Rh_i in amorphous MgSiO3, charge 0, mean over cells by r²SCAN (remark: not checked against measurements; a learned potential made the glass) -> effective migration barrier over 10 Å, measured from the lowest site 1.83 eV